First-principles data

Task: estimate the SevenNet-0 (machine-learned potential) result for Zr5NiPt2 (P-4m2).
Answer: highest zone-centre vibration of the computed cell 219.0 cm⁻¹